First-principles data

[r²SCAN] Pd (Fm-3m), in tension along [111], other stresses relaxed (remark: a lower, probably false magnetic state was set aside; past the first instability in r2SCAN): volume change at 22.5% tensile strain = 13.3 %, volume change at 25% tensile strain = 15.3 %, volume change at 27.5% tensile strain = 17.3 %, volume change at 30% tensile strain = 19.3 %, volume change at 32.5% tensile strain = 21.4 %, volume change at 35% tensile strain = 23.4 %
[r²SCAN] GaSb (#216), tensile loading in the [100] direction, uniaxial stress state: volume change at 15% tensile strain = 7.8 %, volume change at 17.5% tensile strain = 9.3 %, volume change at 20% tensile strain = 11.0 %, volume change at 22.5% tensile strain = 12.2 %, volume change at 25% tensile strain = 13.4 %, volume change at 27.5% tensile strain = 14.6 %
[r²SCAN] AlN (#186), ordered B-for-Al substitution (1 per 8 Al sites), wurtzite-type, uncharged Al7BN8 cell in space group P3m1, [0001] tensile loading with all other stresses relaxed to zero (remark: the structure may change to another form before the highest stress): volume change at 19.1% tensile strain = 14.9 %, volume change at 20.3% tensile strain = 16.2 %, volume change at 21.6% tensile strain = 17.6 %
[r²SCAN] Mo (Im-3m), ordered alloy with Ir on 1 of 16 Mo sites, neutral Mo15Ir cell of symmetry Pm-3m, in tension along [100], other stresses relaxed: volume change at 1% tensile strain = 0.4 %, volume change at 2.5% tensile strain = 1.1 %, volume change at 5% tensile strain = 2.2 %, volume change at 7.5% tensile strain = 3.2 %, volume change at 10% tensile strain = 3.9 %, volume change at 11.2% tensile strain = 4.2 %
[r²SCAN] ZnO (#186), B4 structure, tensile axis ∥ [2-1-13], uniaxial stress state: volume change at 1% tensile strain = 0.3 %, volume change at 2.5% tensile strain = 0.6 %, volume change at 5% tensile strain = 1.1 %, volume change at 7.5% tensile strain = 1.5 %, volume change at 10% tensile strain = 1.8 %, volume change at 12.5% tensile strain = 1.9 %
[r²SCAN] SiO2 (#136), rutile structure, uniaxial tensile stress along [001]: volume change at 15% tensile strain = 6.9 %
[r²SCAN] Al3Sc (#221), L1₂ structure, uniaxial deformation normal to (111) with the transverse lattice parameters held fixed: volume change at 1.2% tensile strain = 1.2 %, volume change at 3% tensile strain = 3.0 %, volume change at 6% tensile strain = 6.0 %, volume change at 9% tensile strain = 9.0 %, volume change at 12% tensile strain = 12.0 %, volume change at 15% tensile strain = 15.0 %
[r²SCAN] Re (#194), under (0001)[1-100] shear, all other stress components relaxed (remark: in r2SCAN the structure is unstable, or nearly so, even before it's strained): volume strain ε_V under 8.4% applied shear strain = 0.5 %, volume strain ε_V under 8.8% applied shear strain = 0.6 %, volume strain ε_V under 9.2% applied shear strain = 0.6 %, volume strain ε_V under 9.6% applied shear strain = 0.7 %, volume strain ε_V under 10.5% applied shear strain = 0.8 %
[r²SCAN] SrF2 (#225), cubic fluorite phase, [100] tensile loading, zero lateral and shear stresses: volume change at 15% tensile strain = 7.7 %
[r²SCAN] Ge (#227), ordered Se-for-Ge substitution (1 per 16 Ge sites), Ge15Se (F-43m), uncharged cell, pure shear stress on (111) along [11-2], other stresses zero: volume strain ε_V under 21% applied shear strain = -2.1 %, volume strain ε_V under 24.5% applied shear strain = -2.6 %, volume strain ε_V under 28% applied shear strain = -3.4 %, volume strain ε_V under 31.5% applied shear strain = -4.0 %, volume strain ε_V under 35% applied shear strain = -4.7 %, volume strain ε_V under 35.9% applied shear strain = -4.9 %
[r²SCAN] RuO2 (P42/mnm), rutile-type structure, in shear on (110) along [001], other stresses relaxed (remark: run without spin, though a magnetic state lies lower at the highest stress; past the peak, where the crystal may have given way; past the first instability in r2SCAN): volume strain ε_V under 29.3% applied shear strain = 0.7 %
[r²SCAN] Mo3Al (#223), structure type Cr3Si, tensile axis ∥ [111], other σ_ij = 0: volume change at 15% tensile strain = 6.9 %, volume change at 17.5% tensile strain = 8.0 %, volume change at 20% tensile strain = 9.1 %, volume change at 22.5% tensile strain = 10.0 %, volume change at 25% tensile strain = 10.8 %